Simulation summary

r²SCAN gives LaYCo8B2 (P6/mmm) a Drude plasma frequency of 3.04 eV, an rms Fermi velocity ⟨v_F²⟩^(1/2) of 3.08 ×10⁵ m/s, a product of electrical resistivity ρ and carrier mean free path λ of 19.4 ×10⁻¹⁶ Ω m², a minimum plasma frequency of 2.52 eV, a ħω_p (max) of 3.86 eV and a ρλ product along the best axis of 15.7 ×10⁻¹⁶ Ω m². r²SCAN predicts that Ba4IrO6 (R-3c) has a theoretical energy gap including spin-orbit interaction of 0.44 eV. HSE06+SOC gives Pb3O4 (red lead) (Pbam) an intrinsic Seebeck coefficient along the c axis at 900 K of -68 uV/K. r2SCAN+rVV10 predicts that Na2CdIrCl8 (P2/m) has a magnitude of the Ir spin magnetic moment with spin-orbit coupling of 0.05 μ_B. r2SCAN+rVV10 with HSE06 band edges gives BeO(11-20) [P6_3mc] on a Bi4Si3O12(100) [I-43d] substrate (remark: this method missed its lab check) an Ec(BeO) - Ec(Bi4Si3O12) of 4.20 eV. r²SCAN gives recoil-free γ-ray resonance absorption by iridium-193 in Y3Ir2PtIn2Sn (Amm2) a Mössbauer quadrupole splitting of iridium of 5.44 mm/s, a principal component of the electric field gradient at the iridium site of 34.8 ×10²¹ V/m² and an asymmetry parameter of the electric field gradient at Ir of 0.29. r²SCAN gives PbC4NH5S2 (P-1) an electron effective mass including polaronic renormalisation of 3.9 m_e. r2SCAN+SOC gives Fe3Ni4Rh (Pmma) a μ_orb of Rh (spins ∥ c) of 0.052 μ_B and an orbital moment of Rh for a-axis magnetisation of 0.054 μ_B.